First-principles data

formula & case & theory & result \\
\hline
substitutional Co on the Al site at the Σ5(310)[001] symmetric tilt grain boundary of CsCl-type NiAl & 3.86 solutes per nm² of boundary & r²SCAN & minimum Co-Al distance 2.36 angstrom; minimum Co-Ni distance 2.42 angstrom; minimum Co-Co internuclear distance 2.86 angstrom; Q$_{Bader}$ of solute Co -0.30 e; solute-induced expansion normal to the boundary (relative to the clean boundary) -0.09 angstrom; moment on the Co solute atom 1.79 μ_B \\
Co substituting for Al at the Σ5 (210)[001] symmetric tilt grain boundary in L12 Al3Sc & 2.68 solute atoms per nm² & r²SCAN & minimum Co-Al distance 2.34 angstrom; solute-induced expansion normal to the boundary (relative to the clean boundary) -0.31 angstrom \\